Simulation summary

Calculations on a gain peak (mostly the symmetric B-H stretch of BH2 bonded to Ge and Si) in the infrared difference spectrum (after less before, reacting groups only, field normal to the surface, 20 cm-1 line width) of the step BH3(g) → BH2* + H* (at the two atoms of one dimer (bare Si and bare Ge)) on otherwise H-covered Si(001)-2×1 (2.4 nm² cell) with r2SCAN+rVV10 (remark: the product may have lower forms) yield an ω_harm of 2473 cm-1.